First-principles data

LDA run on cation-codoped polar orthorhombic HfO2 containing Y (6.25% of cation sites) and Nb (6.25% of cation sites), film orientation (001), -2% biaxial strain, Hf28Y2Nb2O64 simulation cell, one quasi-random structure (remark: not checked against measurements) finished: mean static k value at fixed strain = 20.8, κ along the surface normal of the film (static, fixed strain) = 21.3, mean optical dielectric constant = 5.27, long-axis (a) static dielectric constant, strain-clamped = 18.6, static dielectric tensor component ε22 at constant strain = 22.5, polar-axis (c) static dielectric constant, strain-clamped = 21.3
PBE0-D3(BJ)//ωB97X-D3(BJ) run on gas-phase dissociation Ga(CH2tBu)Cl2 → GaCl2 + CH2tBu (remark: not checked against measurements) finished: 0 K bond dissociation energy = 3.04 eV
r²SCAN+rVV10 run on a free-standing (001) film of 4 cation layers cut from brookite (Pbca) TiO2, indexed on a 9.2 × 5.4 × 5.1 Å cell, bare (remark: not checked against measurements) finished: interlayer spacing between cation layers 1 and 2 (numbered from the surface, averaged over both faces) = 2.492 Å, interlayer spacing between cation layers 2 and 3 (numbered from the surface, averaged over both faces) = 2.657 Å
r²SCAN+rVV10 run on amorphous Si4O5N2, reaction Si-N + NH3 → Si-NH2 + H-N of one molecule with one Si-N bond, at one 1.76 Å bond picked as typical, with the attacked Si bonded to 3 O and 1 N, and the leaving N to 3 Si at angles of 111° and 119° to the bond (remark: a learned potential made the glass; a higher saddle may lie on the way) finished: zero-point correction to ETS, with the free gas and the empty glass as reference = 0.03 eV
harmonic transition-state theory on r²SCAN+rVV10//rev-vdW-DF2 run on the reaction Al(Me-amd)(C2H5)2* → Al(C2H5)2* + Me-amd* on Al-terminated RuAl(100), Me-amd: N,N'-dimethylacetamidinate (remark: the same calculation in rev-vdW-DF2 missed its lab check on barriers) finished: log10(k1/s⁻¹), forward step, T = 200 °C = 3.4, log10(k1/s⁻¹), forward step, T = 300 °C = 5.2, log10(k1/s⁻¹), forward step, T = 400 °C = 6.4, log10 of the reverse rate coefficient in s⁻¹ per surface site at 300 °C, for unit coverages of the reacting species = 5.7, log10 of the reactive sticking coefficient at 300 °C = 0.0
HSE06-D3(BJ)//r²SCAN+rVV10 run on non-crystalline SiO2 with free OH at an areal density of 1.4 nm⁻², etch step (*O)3Si(OH) + HF(g) + HF(g) → (*O)3SiF + HF(g) + H2O(g) (HF replacing OH, with a second HF as the proton's relay), Si site with initial Si-O bond lengths of 1.62, 1.64, 1.64 and 1.66 Å, cleavage of the 1.62 Å bond, 1.45 nm² surface cell (remark: one patch of a glass that a learned potential made; one site of one small amorphous model; the surface is metastable, as it has a lower form) finished: calculated electronic gap of the starting thin slab model, counting surface states = 6.89 eV, E_HOMO (slab, before reaction, vs. vacuum) = -8.95 eV, energy of the lowest unoccupied state of the initial slab, referenced to vacuum = -2.05 eV
r²SCAN + Boltzmann transport with a constant mean free path run on Pt3Sb [I4/mmm], geometry optimized at the r²SCAN level (remark: this method missed its lab check; so anisotropic that a polycrystal's value can lie far from the mean) finished: apparent carrier density 1/(e·abs(⟨RH⟩)) at 295 K = 0.415 ×10²² cm⁻³, ratio of Hall mobility to mean free path (in nm) at 295 K = 2.81 cm²/(V s)
RPBE//rev-vdW-DF2 run on SiF3N(CH3)2 on the Si-terminated C49-TiSi2(021) surface (a < c < b) (remark: the same calculation in rev-vdW-DF2 missed its lab check) finished: E_ads (negative if bound) = 0.22 eV, E_f vs. CH4(g), NH3(g), SiH4(g), HF(g) and H2(g) = -1.43 eV
r2SCAN run on GaAs [F-43m], in tension along [111], other stresses relaxed finished: true axial stress σt under 1% tensile strain = 1.40 GPa, true axial stress σt under 2.5% tensile strain = 3.40 GPa, true axial stress σt under 5% tensile strain = 6.49 GPa, true axial stress σt under 7.5% tensile strain = 9.10 GPa, true axial stress σt under 10% tensile strain = 11.2 GPa, true axial stress σt under 12.5% tensile strain = 12.6 GPa
r²SCAN+rVV10 run on H-containing amorphous SiBCN (8 at.% H, simulated as Si28B24N54C8H10), reaction B-C + H2O → B-OH + H-C of one molecule with one B-C bond, for one typical 1.61 Å bond joining the target B (neighbors: 2 N, 1 C) to the leaving C (neighbors: 1 B, 3 Si, angles to this bond 102°, 110° and 132°) (remark: barely checked against measurements; the glass is a bond-switching model; other bonds change too; this glass's gap and easiest reactions may be those of defects; probably about 0.2 eV too low, to judge by coupled cluster on molecules; a higher saddle may lie on the way) finished: transition state energy ETS (referenced to the free gas and pristine glass) = 0.87 eV, energy barrier relative to the most stable pre-reaction complex at the bond = 1.56 eV
r2SCAN run on amorphous In-Ga-Zn-O (In:Ga:Zn = 3:1:2), In atom (bonded to 5 O; 3.64 Å from the defect) at interstitial H (charge -1; as H on metal; nearest metals Zn at 1.8 Å, In at 1.8 Å, Ga at 2.3 Å, Zn at 2.6 Å and In at 3.5 Å) (remark: not checked against measurements; a learned potential made the glass; usually not the lowest form at this charge; without the cell's charged background, about 0.2 eV higher per unit of positive charge; with the core hole its sign may differ) finished: In 1s XPS binding energy shift (initial-state approximation) referenced to the mean of all In sites in the defect-free film = 0.14 eV, In 1s binding energy shift without final-state effects, relative to the same atom in the absence of the defect = 0.11 eV
r²SCAN + a Boltzmann size-effect model run on ThCr2Si2-type ScCo2Si2, single-crystalline, (001) top surface, I ∥ [100], specularity parameter p = 0 at all surfaces (remark: not checked against measurements; its bulk resistivity comes from a calculation that missed its lab check) finished: line resistivity at 295 K (5 nm CD, aspect ratio 1) = 57.9 uOhm cm, line resistivity at 295 K (10 nm CD, aspect ratio 1) = 38.6 uOhm cm, line resistivity at 295 K (20 nm CD, aspect ratio 1) = 28.4 uOhm cm